the gas-phase dissociation B2(OH)4⁺ → HOBB(OH)2 + OH⁺, parent molecule: tetrahydroxydiboron
functional: ωB97M-V//ωB97X-D3(BJ)
remark: not checked against measurements; the ion is at best metastable
dissociation energy D_0: 9.79 eV